Computed values

r2SCAN-D4//ωB97X-D3(BJ) gives the gas-phase electron-impact dissociative ionization e + GeFI → GeI⁺ + F + 2e (remark: not checked against measurements) a 0 K thermochemical limit for the reaction of 12.57 eV.

ωB97M-V/SMD//B3LYP-D4 with no outer waters predicts that [Ga(NH3)2(H2O)4]3+ in water (singlet state, octahedral geometry) has an intrinsic atomic orbital (IAO) charge of the Ga atom of 1.38 e, an average ammine ligand charge (IAO) of 0.33 e, an average intrinsic atomic orbital (IAO) charge per coordinated water molecule of 0.24 e and an IAO charge on the most positive H of 0.454 e.

ωB97M-V//ωB97X-D3(BJ) predicts that gaseous LaCp2 (name: bis(cyclopentadienyl)lanthanum) (remark: a ground state's spin is unsure; spin-contaminated) has a lanthanum 5d content of the orbital containing the added electron in the relaxed negative ion of 54 %, a lanthanum 6s content of the orbital containing the added electron in the relaxed negative ion of 34 %, a carbon 2p content of the orbital containing the added electron in the relaxed negative ion of 7 %, a proportion of the additional electron's orbital in the relaxed negative ion not described by the free atoms' occupied shells of 5 % and a r.m.s. radius of the attached electron's orbital in the geometry-optimised anion of 2.5 Å.

LDA predicts that HfO2:Gd (Pca2₁, 6.25% cation-site substitution, 1.56% of O sites vacant for charge balance) ((001) film, +3% biaxial strain, Hf30Gd2O63 SQS cell, single domain, axis 1 = long axis, axis 3 ∥ P (fluorite reference)) (remark: not checked against measurements) has a stiffness tensor element c44 of 82 GPa, a stiffness tensor element c55 of 59 GPa and a stiffness tensor element c66 of 95 GPa.

r2SCAN with HSE06 band edges predicts that a Mo interstitial defect in ordered Ge0.25Si0.75 (P-4m2) (ordered phase of the alloy) (remark: a lower state may be missing; a further charge may be stable; this method missed its lab check) has a sole stable charge state of 0.00 e.

r2SCAN molecular dynamics gives the recoil ejection of SiH from the surface of initially bare Si(100), with buckled dimers (p(2×2)), then modified (added H: 5.1 per nm²) (kick along the outward normal to the group SiH as a whole, which has 3 Si-Si bonds to the surface and whose Si lies 1.39 Å below the highest atom, 1.18 nm² cell at 0 K, one trajectory after a recoil of 9.696 eV) a vertical displacement of SiH at 6.84 fs of 0.54 Å, a vertical displacement of SiH at 14.16 fs of 1.05 Å, a vertical displacement of SiH at 22.79 fs of 1.56 Å, a vertical displacement of SiH at 32.39 fs of 2.02 Å, a vertical displacement of SiH at 44.21 fs of 2.51 Å and a vertical displacement of SiH at 58.69 fs of 3.01 Å.

r2SCAN predicts that θ-CuAl2 with Mo substituted on Cu sites at the (101)[010] symmetric tilt grain boundary (Cu substitutional site, 1.3 Å off the boundary plane, 1 solute/0.92 nm²) (remark: not checked against measurements; a lower structure of the clean boundary exists; the solute relaxes over 1 Å off that site) has an impurity segregation energy with respect to a substitutional lattice site in bulk CuAl2 (negative if bound) of -0.26 eV.

HSE06 on r2SCAN geometries gives the nearest metal to an H on metal at an O vacancy holding two H (charge 0) in a-InZnO (In:Zn = 1:2) (remark: such values missed their lab check; a learned potential made the glass) a mean abs(C_Q) of ⁶⁷Zn for 4 sites with Zn as that atom of 19.6 MHz, a minimum magnitude of the ⁶⁷Zn quadrupolar coupling constant C_Q over 4 sites where that atom is Zn of 14.8 MHz, a greatest magnitude of C_Q = e²qQ/h for ⁶⁷Zn among 4 sites where the species is Zn of 23.7 MHz and a spread (1 s.d.) in the absolute value of the nuclear quadrupole coupling constant C_Q of ⁶⁷Zn among 4 sites where the atom is zinc of 4.4 MHz.

PBE0-D3(BJ) on r2SCAN+rVV10 geometries gives the reaction Si-O + H2 → Si-H + H-O of one molecule with one Si-O bond in amorphous-phase HfSiO4 (one site chosen for a low-lying TS, bond length 1.59 Å, attacked Si neighbors: 4 O, leaving O neighbors: 1 Si + 1 Hf, Si–O–Hf angle: 103°) (remark: not checked against measurements; a learned potential made the glass; the search is unsure in glasses with a metal) an energy of the pre-reaction complex relative to the gas-phase molecule and the bare glass of 0.00 eV.

r2SCAN predicts that a Ga atom (bonded to 4 O; 2.94 Å from the defect) at interstitial H (charge +1; as a hydroxyl; nearest metals Zn at 2.4 Å, In at 2.6 Å, In at 2.7 Å, In at 2.8 Å and In at 2.8 Å) in a-InGaZnO4 obtained at a quenching rate of 3 K ps⁻¹ (remark: not checked against measurements; a learned potential made the glass; without the cell's charged background, about 0.2 eV higher per unit of positive charge; with the core hole its sign may differ) has an initial-state chemical shift of the Ga 1s binding energy from its mean in the defect-free film of -0.10 eV and a Ga 1s BE shift (initial state only, same atom, defective minus pristine) of 0.01 eV.

ωB97M-V/SMD//B3LYP-D4 with no outer waters predicts that the aqueous [CrCl2(H2O)4]⁺ ion (octahedrally coordinated, quartet spin state) has an intrinsic atomic orbital (IAO) charge of the Cr atom of 1.42 e, a ⟨q_IAO⟩ of the Cl ligands of -0.59 e, an average intrinsic atomic orbital (IAO) charge per coordinated water molecule of 0.19 e, an IAO charge on the most positive H of 0.446 e and a Nα − Nβ on Cr of 2.93.

r2SCAN on r2SCAN+rVV10 geometries predicts that intact adsorbed MeOH on pristine tungsten (110) substrate (coverage = 0.88/nm2) has a WF after adsorption of 4.11 eV.

r2SCAN predicts that diffusion of the Al self-interstitial along the coincidence interface of RuAl(110) with Ti-terminated TiN(111) (matched at 13:21 surface cells, rotated by 11.3°, TiN strained by 1.7% and -1.2%) (remark: this method missed its lab check; an idealized interface; the defect's lowest form includes an antisite, and might come apart; may depend on the cell's width; a path might leave an antisite behind) has a minimum migration barrier over directions, relative to the bulk value of 0.62 eV and a migration barrier in the easiest direction minus the bulk's, plus the segregation energy of -0.85 eV.

r2SCAN predicts that the tetragonal (P42/nmc) phase of ZrO2 doped with Mg on 3.12% of cation sites, with 1.56% of the O sites vacant for charge compensation (on a (001) polar-phase template at -1% epitaxial strain, in its own energetically favored orientation, one Zr31MgO63 quasirandom configuration) (remark: the same calculation in r2SCAN+rVV10 missed its lab check) has an orientationally averaged static dielectric constant, clamped cell of 49.4, a zero-frequency out-of-plane permittivity, strain-clamped, with in-plane fourfold axis of 68.0, a lowest principal clamped static permittivity ε^S of 18.8, an intermediate principal value of the clamped static dielectric tensor of 59.6 and a largest principal static dielectric constant at fixed strain of 69.7.

rev-vdW-DF2 predicts that AlCpI adsorbed on Al/Rh-terminated RhAl(110) (remark: some starts fell apart, so it may be short-lived) has a shortest Al–Rh bond length between adsorbate and surface of 2.50 Å, a shortest adsorbate-surface Al-Al bond length of 2.58 Å, a shortest C–Rh bond length between adsorbate and surface of 2.26 Å, a shortest C–Al bond length between adsorbate and surface of 2.35 Å, a longest intra-adsorbate C-C bond length of 1.51 Å and an Al-C bond length of the adsorbed species of 2.21 Å.

r2SCAN on HSE06 geometries gives a pair made of a C dopant on a N site and a B dopant on a Si site in beta-Si3N4 (P6_3/m) (charge +1, spin 1/2, on the N site with 3 Si at a mean 1.73 Å, about C1 symmetry, nucleus: N with 3 Si at 1.73 to 1.74 Å, 2.77 Å from the atom with the most spin) a ¹⁴N quadrupole coupling constant e²qQ/h of -2.11 MHz and an integrated spin magnetization in the atom's Voronoi volume of 0.045 electrons.